Calculated properties

Within HSEsol, Ba3SnS5 (I4/mcm) is found to have a calculated band gap of 2.71 eV.
TlCu2GaSe4 (Pmn2_1) was studied in r2SCAN meta-GGA, where its formation energy equals -0.43 eV/atom.
Within r2SCAN meta-GGA, Li4CdO3 (Cm) is found to have a formation energy of -1.74 eV/atom.
Cs2SF6 (Fm-3m) was studied in r2SCAN meta-GGA, where its net magnetic moment equals 0.00 μB/atom.
Within r2SCAN meta-GGA, hafnium selenite (Hf(SeO3)2) (Pnnm) is found to have a density of 4.56 g/cm³, an energy above competing phases of 18 meV/atom and a cohesive energy of 4.96 eV/atom.
KNiAsO4 (R-3) was studied in DFT (PBE), where its calculated band gap equals 1.49 eV.
Within DFT (PBE), MnV2F6 (P4_2/mnm) is found to have a volume of 13.0 Å³/atom.
Mn6FeAlSi2 (P2_1) was studied in r2SCAN meta-GGA, where its volume equals 12.8 Å³/atom.
Within r2SCAN meta-GGA, Hf4CuZn2 (Cmmm) is found to have a density of 12.04 g/cm³, an energy above competing phases of 65 meV/atom, a cohesive energy of 4.75 eV/atom and a states at Fermi level of 0.86 per eV per atom.
Rb2Mn4AuAs3 (P4/mmm) was studied in r2SCAN+rVV10, where its net magnetic moment equals 0.00 μB/atom.
MnP-type cobalt arsenide was studied in r2SCAN+rVV10, where its largest atomic moment equals 0.36 μB, its magnetisation equals 0.15 T, its size of the spin polarisation at Fermi level equals 49 % and its lead of parallel spins over the best other order equals 11 meV per magnetic atom.
Within r2SCAN meta-GGA, Cs3LiS2 (P2_1/m) is found to have a formation energy of -1.27 eV/atom.
CrP2O6 (C2/c) was studied in r2SCAN+U, where its net magnetic moment equals 0.00 μB/atom.
CsAg2VTe4 (Pma2) was studied in DFT (PBE), where its formation energy equals -0.41 eV/atom.
LaCo3 (R-3m) was studied in DFT (PBE), where its formation energy equals -0.07 eV/atom.
Within r2SCAN meta-GGA, CuCo3GaSe5 (C222) is found to have a calculated band gap of 0.75 eV.